a free-standing (010) film of 6 cation layers cut from polar orthorhombic (Pca21) Hf0.5Zr0.5O2, polar axis c, Hf and Zr in alternate planes, with 3 H2O taken up on each face per 27 Å² cell by one-shot HSE06 on r2SCAN+rVV10 orbitals and geometries (remark: this method missed its lab check; some molecules are loosely bound and turn easily; sensitive to the arrangement of H; the k-mesh can miss a band edge) -> ionization energy (IE) from the bulk VBM to the mean vacuum level of the two faces 7.08 eV
a free-standing (110) film of 8 cation layers cut from monoclinic (P21/c) HfO2, with 1 H2O taken up on each face per 38 Å² cell by r2SCAN+rVV10 (remark: the same calculation in HSE06 missed its lab check; sensitive to the arrangement of H; the k-mesh can miss a band edge) -> ionization energy (IE) from the bulk VBM to the mean vacuum level of the two faces 6.92 eV
a free-standing (101) film of 5 cation layers cut from tetragonal (P42/nmc) ZrO2, indexed on a 3.6 × 3.6 × 5.2 Å cell, with 1 HF taken up on each face per 45 Å² cell by one-shot HSE06 on r2SCAN+rVV10 orbitals and geometries (remark: not checked against measurements; sensitive to the arrangement of H; the k-mesh can miss a band edge) -> mean IE of the two faces 8.38 eV, electron affinity averaged over both surfaces 2.59 eV, computed VBM–CBM gap (counting any surface states) 5.79 eV